r2SCAN+rVV10 predicts that zinc-blende CdTe (F-43m, no. 216) has a binding energy of a hydrogen-like donor of 11.8 meV, an orbital radius of a hydrogen-like donor of 58.5 Å and a static permittivity that screens a point charge of 10.4.

r²SCAN predicts that In2Ge2O7 (Fd-3m) has a binding energy of a hydrogen-like donor of 9.7 meV, an orbital radius of a hydrogen-like donor of 37.6 Å and a static permittivity that screens a point charge of 19.8.

r²SCAN gives Ga27As26N (P1, no. 1) a binding energy of a hydrogen-like donor of 3.7 meV, an orbital radius of a hydrogen-like donor of 138.5 Å and a static permittivity that screens a point charge of 14.1.

r2SCAN+rVV10 predicts that Sn4Se3S5 (R3m) has a binding energy of a hydrogen-like donor of 30.5 meV, an orbital radius of a hydrogen-like donor of 17.4 Å and a static permittivity that screens a point charge of 13.6.

r²SCAN gives Mg2SbN3 (C2/c) a binding energy of a hydrogen-like donor of 7.7 meV, an orbital radius of a hydrogen-like donor of 41.2 Å and a static permittivity that screens a point charge of 22.9.

r²SCAN predicts that Pb3SnO6 (R3, no. 146) has a binding energy of a hydrogen-like donor of 17.1 meV, an orbital radius of a hydrogen-like donor of 9.0 Å and a static permittivity that screens a point charge of 45.4.

r²SCAN gives CaMgS2 (I41/amd, no. 141) a binding energy of a hydrogen-like donor of 22.7 meV, an orbital radius of a hydrogen-like donor of 13.4 Å and a static permittivity that screens a point charge of 22.7.

r²SCAN gives CuGaAl2As2S2 (P-4m2, no. 115) a binding energy of a hydrogen-like donor of 29.8 meV, an orbital radius of a hydrogen-like donor of 24.2 Å and a static permittivity that screens a point charge of 10.0.

r²SCAN gives Hg3Ga2S6 (P21, no. 4) a binding energy of a hydrogen-like donor of 11.3 meV, an orbital radius of a hydrogen-like donor of 43.0 Å and a static permittivity that screens a point charge of 14.8.

r2SCAN+rVV10 predicts that Si2TeSe3 (P42nm, no. 102) has a binding energy of a hydrogen-like donor of 48.6 meV, an orbital radius of a hydrogen-like donor of 17.1 Å and a static permittivity that screens a point charge of 8.7.

r²SCAN predicts that InSbO4 (I41md) has a binding energy of a hydrogen-like donor of 24.27 meV, an orbital radius of a hydrogen-like donor of 23.9 Å and a static permittivity that screens a point charge of 12.4.

r²SCAN gives Ba5Zn2(BO3)4F2 (C2/c) a binding energy of a hydrogen-like donor of 129.43 meV, an orbital radius of a hydrogen-like donor of 5.9 Å and a static permittivity that screens a point charge of 10.5.

r²SCAN gives AgAuO2 (P21/c) a binding energy of a hydrogen-like donor of 123.0 meV, an orbital radius of a hydrogen-like donor of 5.3 Å and a static permittivity that screens a point charge of 11.2.

r2SCAN+rVV10 predicts that Mg6Cd2S7Cl2 (Immm) has a binding energy of a hydrogen-like donor of 48.1 meV, an orbital radius of a hydrogen-like donor of 10.4 Å and a static permittivity that screens a point charge of 14.4.

r²SCAN gives chalcopyrite CuGaS2 a binding energy of a hydrogen-like donor of 26.3 meV, an orbital radius of a hydrogen-like donor of 28.0 Å and a static permittivity that screens a point charge of 9.7.

r2SCAN+rVV10 gives Mg3CdSc8Se16 (P-4m2, no. 115) a binding energy of a hydrogen-like donor of 31.1 meV, an orbital radius of a hydrogen-like donor of 15.8 Å and a static permittivity that screens a point charge of 14.6.

r²SCAN gives Ga2S3 (Cmc21) a binding energy of a hydrogen-like donor of 61.0 meV, an orbital radius of a hydrogen-like donor of 13.6 Å and a static permittivity that screens a point charge of 8.7.

r2SCAN+rVV10 predicts that AlAs (P42/mnm, no. 136) has a binding energy of a hydrogen-like donor of 44.1 meV, an orbital radius of a hydrogen-like donor of 16.5 Å and a static permittivity that screens a point charge of 9.9.

r2SCAN+rVV10 predicts that rock-salt MgS has a binding energy of a hydrogen-like donor of 32.3 meV, an orbital radius of a hydrogen-like donor of 16.0 Å and a static permittivity that screens a point charge of 13.8.

r2SCAN+rVV10 gives SrSnSe2 (R-3m, no. 166) a binding energy of a hydrogen-like donor of 2.3 meV, an orbital radius of a hydrogen-like donor of 71.7 Å and a static permittivity that screens a point charge of 46.4.

r²SCAN predicts that CdZn2SiAs2S2 (P-4m2) has a binding energy of a hydrogen-like donor of 16.1 meV, an orbital radius of a hydrogen-like donor of 40.8 Å and a static permittivity that screens a point charge of 10.9.

r²SCAN predicts that MgCdZnAs2 (P3m1) has a binding energy of a hydrogen-like donor of 1.9 meV, an orbital radius of a hydrogen-like donor of 95.6 Å and a static permittivity that screens a point charge of 40.0.

r²SCAN predicts that Hg3ZnS4 (I-42m) has a binding energy of a hydrogen-like donor of 1.8 meV, an orbital radius of a hydrogen-like donor of 199.7 Å and a static permittivity that screens a point charge of 19.7.

r2SCAN+rVV10 predicts that ZnAl2S4 (Fd-3m, no. 227) has a binding energy of a hydrogen-like donor of 62.2 meV, an orbital radius of a hydrogen-like donor of 11.1 Å and a static permittivity that screens a point charge of 10.4.

r2SCAN+rVV10 predicts that Na2CuAs (Cmcm, no. 63) has a binding energy of a hydrogen-like donor of 29.8 meV, an orbital radius of a hydrogen-like donor of 16.3 Å and a static permittivity that screens a point charge of 14.3.

r2SCAN+rVV10 gives HgZnSn2P4 (I-4, no. 82) a binding energy of a hydrogen-like donor of 3.5 meV, an orbital radius of a hydrogen-like donor of 133.3 Å and a static permittivity that screens a point charge of 15.2.

r²SCAN gives B1 GaN a binding energy of a hydrogen-like donor of 1.4 meV, an orbital radius of a hydrogen-like donor of 95.5 Å and a static permittivity that screens a point charge of 52.5.

r²SCAN gives Mg2SnO4 (Pbam, no. 55) a binding energy of a hydrogen-like donor of 59.4 meV, an orbital radius of a hydrogen-like donor of 12.1 Å and a static permittivity that screens a point charge of 10.0.

r²SCAN gives TiO2 (Pbcn, no. 60) a binding energy of a hydrogen-like donor of 0.8 meV and a static permittivity that screens a point charge of 225.1.

r²SCAN gives AcZrO2N (Pnma, no. 62) a binding energy of a hydrogen-like donor of 0.84 meV, an orbital radius of a hydrogen-like donor of 79.2 Å and a static permittivity that screens a point charge of 109.2.

r2SCAN+rVV10 gives TlIn7P8 (F-43m, no. 216) a binding energy of a hydrogen-like donor of 4.5 meV, an orbital radius of a hydrogen-like donor of 117.9 Å and a static permittivity that screens a point charge of 13.7.

r²SCAN gives Cd2InGaGe2N6 (P1, no. 1) a binding energy of a hydrogen-like donor of 15.0 meV, an orbital radius of a hydrogen-like donor of 41.7 Å and a static permittivity that screens a point charge of 11.5.